Calculated properties

Q: What does PBE+D3(BJ) give for GaB$_2$As$_3$ [Imm2]?
A: The calculated widest gap in the density of states around E$_F$ is 0.534 eV and the calculated electronic gap between occupied and empty levels is 0.534 eV.